First-principles data

Task: estimate the DFT-PBEsol result for an ultrathin sheet of MoZrHf₂Se₄Te₄ (remark: doubtful).
Answer: workfunction 4.71 eV

Task: estimate the DFT-PBE result for the (110) facet of NiCoFe₂ (P4/mmm, no. 123) (4.1 Å film).
Answer: workfunction 4.73 eV

Q: What does DFT (LDA) give for an ultrathin sheet of BO₂N (Pmm2, no. 25) (3 layers) (remark: doubtful)?
A: The workfunction is 7.78 eV.

Q: What does DFT-PBE give for the (100) facet of Co₂CaP₂ (I4/mmm, no. 139) (7.7 Å film)?
A: The workfunction is 4.09 eV.